With PBEsol ΔSCF on r2SCAN geometries, we obtain for an O atom (bonded to 2 Zr at 2.08 to 2.28 Å and 2 Hf at 2.16 to 2.21 Å; 2.4 Å from the defect's centre; 4.1 Å into the orthorhombic Hf0.5Zr0.5O2 from the electrode's outer plane that the polarization points away from) at an O vacancy (3.8 Å into the orthorhombic Hf0.5Zr0.5O2 from the electrode's outer plane that the polarization points away from) in a stack of orthorhombic Hf0.5Zr0.5O2 slab between the (111) surfaces of two TiN electrodes, with a further 5.6 O atoms per square nanometre (remark: atoms' shifts narrowly missed their lab check; one small model of the interface; the oxide has a head-to-head domain wall; the shift's zero is unsure by a few tenths of an eV) a core-level O 1s binding-energy shift (relative to the mean line 3 to 5.5 Å from the metal in the orthorhombic Hf0.5Zr0.5O2 without the defect) of 0.04 eV, an initial-state part of the O 1s shift (relative to the mean line 3 to 5.5 Å from the metal in the orthorhombic Hf0.5Zr0.5O2 without the defect) of 0.10 eV and a final-state (screening) part of the O 1s shift (relative to the mean line 3 to 5.5 Å from the metal in the orthorhombic Hf0.5Zr0.5O2 without the defect) of -0.06 eV.

Calculations on the O atom (of those within 4 Å) whose 1s level changes most at an O vacancy holding one H (charge -1; with two electrons trapped on metals) in amorphous In-Ga-Zn oxide (In:Ga:Zn = 2:1:1) with r2SCAN ΔSCF (remark: not checked against measurements; a learned potential made the glass; without the cell's charged background, about 0.2 eV higher per unit of positive charge; most sites may ionize in a larger cell; some sites aren't minima in HSE06; some sites include a lasting rearrangement of the glass; most sites are probably less stable than at charge +1) yield a ΔEB(O 1s) relative to the O average in the defect-free film (mean of 17 sites) of -0.13 eV, a lowest O 1s core-level shift among 17 sites, relative to the mean O 1s binding energy of the defect-free film of -1.00 eV, an O 1s core-level shift (CLS) from the mean O 1s BE of the defect-free film, maximum across 17 sites of 0.60 eV, an average O 1s binding energy of the 4 sites bonded to 2 In and 1 Ga minus the average for O in the defect-free film of 0.11 eV and a mean O 1s core-level binding-energy shift over the 3 sites bonded to 3 In (relative to the O mean in the defect-free film) of -0.79 eV.

With PBEsol ΔSCF on HSE06 geometries, we obtain for an O atom (bonded to 2 Si at 1.63 to 1.65 Å with an angle of 132°; 3.1 Å from the defect's centre; 1.4 Å into the amorphous SiO2 from the interface) at a Si dangling bond (backed by three Si, a centre of the Pb family) (charge 0; spin moment 1 μB; 0.9 Å into the Si from the interface) in a stack of SiO2 on Si(001) under 1.5% biaxial tension (remark: atoms' shifts narrowly missed their lab check; one small model of the interface; the mean of any spin-split line) a change in the same atom's O 1s binding energy on introducing the defect of -0.05 eV.

With HSE06 ΔSCF on r2SCAN geometries, we obtain for an O atom (neighbours Ga at 1.86 Å (which has 4 O), In at 2.10 Å (5 O), In at 2.15 Å (5 O)) in non-crystalline InGaZnO4 formed by cooling at 270 kelvin per picosecond (quenched structure 1, no defects) (remark: not checked against measurements; a learned potential made the glass) a ΔBE(O 1s) relative to the O mean in the defect-free film of -0.25 eV.

With r2SCAN ΔSCF on r2SCAN+rVV10 geometries, we obtain for an O atom (bonded to 2 Si of the surface) of adsorbed atomic O on bare β-Si3N4(0001) (coverage 0.67 per nm²) (remark: not checked against measurements; the surface is metastable, as it has a lower form; a bond of the surface opens) an O 1s CLS relative to O coordinated to 2 H in an isolated H2O molecule of -2.65 eV, an initial-state O 1s chemical shift referenced to O bonded to 2 H atoms in the free H2O molecule of 0.76 eV and a final-state effect on the O 1s core-electron binding energy shift from O bonded to 2 H in gaseous H2O of -3.41 eV.

Calculations on an O atom (in C3H7O2Si; bonded to C; accepting 2 H bonds from O) of the adsorbed product of the step O-SiMe2(NMe2)* + HCOOH → O-SiMe2(O2CH)* + HNMe2 (earlier: SiMe2(NMe2)2 binds at O-H and loses NMe2 as HNMe2) on SiO2(101) (α-cristobalite, single SiOH: 4.9 nm⁻²) (areal coverage of 0.61 per square nanometer) with PBEsol ΔSCF on r2SCAN+rVV10 geometries (remark: not checked against measurements; the product may have lower forms) yield an O 1s CLS vs. C-bonded O in gas-phase HCOOH of -0.09 eV.

Calculations on an O atom (in C4H11OSi; bonded to C and Si) of reacted SiMe3(OEt) (split into C4H11OSi (on Ru) and CH3 (on Ru)) on pristine Ru(0001) (areal coverage of 0.99 per square nanometer) with RPBE ΔSCF on r2SCAN+rVV10 geometries (remark: not checked against measurements; other products may be lower) yield a core-level O 1s binding-energy shift (relative to O bonded to C and Si in gaseous SiMe3(OEt), after adding the adsorbate-free surface's work function) of -1.12 eV.

With HSE06 ΔSCF on r2SCAN geometries, we obtain for the H_i–Si_Hf center in monoclinic hafnium oxide (charge -1, atom: O with 1 Si at 1.63 Å and 2 Hf at 2.10 to 2.20 Å, 1.6 Å from the defect) (remark: such values missed their lab check) an oxygen 1s core-electron binding energy minus its value at the same site in the defect-free lattice of 0.95 eV and an O 1s core-level binding energy shift relative to the average over O sites in the perfect crystal of 0.69 eV.

Calculations on an O atom (bonded to N) of intact adsorbed NO on pristine Ir(111) (areal coverage of 0.98 per square nanometer) with RPBE ΔSCF on r2SCAN+rVV10 geometries (remark: not checked against measurements) yield a ΔEB(O 1s) relative to O bound to 2 H in H2O(g), with the adsorbate-free work function φ added to the Fermi-referenced EB of -4.01 eV.

With PBEsol ΔSCF on HSE06+D3(BJ) geometries, we obtain for an O atom (bonded to 2 Al at 1.71 to 1.87 Å with an angle of 90°; 0.0 Å from the defect's centre; 1.3 Å into the amorphous Al2O3 from the interface) at an O dangling bond (backed by one Al) (charge -1; 1.3 Å into the amorphous Al2O3 from the interface) in a stack of single-layer MoS2 with an amorphous Al2O3 overlayer (remark: atoms' shifts narrowly missed their lab check; one small model of the interface) a change in the same atom's O 1s binding energy on introducing the defect of -3.10 eV, an initial-state contribution to the O 1s core-level shift relative to the same atom without the defect of -2.37 eV and an O 1s ΔBE, final-state part (with defect minus without, same atom) of -0.73 eV.

With r2SCAN ΔSCF on HSE06+D3(BJ) geometries, we obtain for an O atom (bonded to 3 Al at 1.76 to 1.87 Å; 1.2 Å into the amorphous Al2O3 from the interface) in a stack of amorphous Al2O3 on monolayer WSe2 (remark: atoms' shifts narrowly missed their lab check; one small model of the interface) an O 1s binding energy shift relative to the average inside the amorphous Al2O3 of 0.06 eV.

With PBEsol ΔSCF on r2SCAN+rVV10 geometries, we obtain for an O atom (bonded to H and C, and to Zn of the surface; donating an H bond to O) of intact adsorbed acetic acid on hydroxylated (0001) slab of wurtzite ZnO (bridging OH: 5.6 nm⁻²) (areal coverage of 0.92 per square nanometer) (remark: not checked against measurements; the slab has an unscreened polarization field; at best metastable, as a reacted form is lower; a bond of the surface opens) an O 1s BE shift (ref. O bound to H and C in AcOH gas) of -4.65 eV.

Calculations on a La_Al center in α-alumina (#167) (charge 0, atom: O with 3 Al at 1.83 to 1.94 Å and 1 La at 2.48 Å, 2.5 Å from the defect) with r2SCAN ΔSCF (remark: such values missed their lab check) yield a ΔBE(O 1s) vs. defect-free bulk of -0.58 eV, an O 1s BE shift due to initial-state effects, relative to the perfect lattice of -0.43 eV and a screening contribution to the O 1s binding-energy shift with respect to the pristine crystal of -0.15 eV.

Calculations on an O atom (neighbours Ga at 1.84 Å (which has 3 O), Ga at 1.89 Å (4 O), Ga at 2.04 Å (6 O); 2.95 Å from the defect) at an O vacancy holding one H (charge +1; as H on metal; the missing O was bonded to 1 In and 2 Ga; nearest metals Ga at 1.7 Å, In at 2.0 Å, Ga at 2.8 Å, Ga at 2.9 Å and Ga at 3.3 Å) in amorphous In-Ga-Zn oxide (In:Ga:Zn = 2:3:1) with r2SCAN ΔSCF (remark: not checked against measurements; a learned potential made the glass; without the cell's charged background, about 0.2 eV higher per unit of positive charge) yield a ΔBE(O 1s) relative to the O mean in the defect-free film of 0.06 eV.

Calculations on an O atom (neighbours Zn at 2.01 Å (which has 5 O), In at 2.12 Å (6 O), In at 2.17 Å (6 O), In at 2.23 Å (5 O); 2.52 Å from the defect) at an O vacancy holding two H (charge 0; as two H on metals; the missing O was bonded to 1 In, 1 Ga and 1 Zn; nearest metals Zn at 1.9 Å, Ga at 1.9 Å, In at 2.3 Å, Zn at 3.4 Å and Zn at 3.5 Å) in amorphous In-Ga-Zn oxide (In:Ga:Zn = 5:1:6) with LAK ΔSCF on r2SCAN geometries (remark: not checked against measurements; a learned potential made the glass) yield a ΔBE(O 1s) relative to the O mean in the defect-free film of -0.41 eV.

With HSE06 ΔSCF on r2SCAN+rVV10 geometries, we obtain for an O atom (in Cl2HHfO; bonded to H and Hf, and to Zr of the surface) of the adsorbed product of the step O-HfCl3* + H2O → O-HfCl2(OH)* + HCl (earlier: HfCl4 binds at O-H and loses Cl as HCl) on hydroxylated monoclinic ZrO2(-111), with 4.5 bridging OH per nm² (coverage 0.75 per nm²) (remark: not checked against measurements; the product may have lower forms) an O 1s CLS relative to O coordinated to 2 H in an isolated H2O molecule of -3.95 eV.